Li3NbO4(100) (I-43m)/Ga2O3(100) (C2/m) interface by r²SCAN+rVV10 => work of separation W_sep 1.70 J/m², smallest cross-interface atomic separation 1.96 Å, interfacial dipole -1.02 eV